DFT results

* F-43m InSb host with silicon incorporated at 3.12% of the antimony lattice positions (4.5×10²⁰ cm⁻³), non-SOC calculation, ordered array of charge-neutral dopants, undoped r2SCAN+rVV10 cell parameters: TASK on r2SCAN geometries (remark: not checked against measurements) computed band gap of the undoped host 0.403 eV
* Al3GaP4 (#215), aluminum-site cerium (Ce_Al), atomically ordered alloy: hybrid DFT (HSE06) distance from the Ce atom to its nearest neighbour, P (charge +1) 2.64 Å, displacement of the Ce atom from the lattice site (charge +1) 0.18 Å, distance from the Ce atom to its nearest neighbour, P (charge 0) 2.72 Å, displacement of the Ce atom from the lattice site (charge 0) 0.07 Å